amorphous InGaZnO₄ with a low mass density of 4.75 g cm⁻³, random atom, defect-free / r2SCAN ΔSCF (remark: not checked against measurements; a learned potential made the glass) / O 1s BE shift vs. the defect-free film's O mean (average of the 4 sites with 1 In, 1 Ga, and 2 Zn nearest neighbors): 0.15 eV / O 1s core-level shift (CLS) from the mean O 1s binding energy of the defect-free film, averaged over the 4 sites with 1 In and 2 Zn nearest neighbours: -0.41 eV / ΔEB(Zn 2p) relative to the Zn average in the defect-free film (mean of 16 sites): 0.00 eV / ΔBE(Zn 2p) relative to the Zn mean in the defect-free film (min of 16 sites): -0.62 eV / shift in Zn 2p core-electron binding energy (ΔCEBE) from the Zn average of the film without defects, maximum of 16 sites: 0.75 eV / 1-standard-deviation spread of the Zn 2p XPS chemical shift over 16 sites: 0.43 eV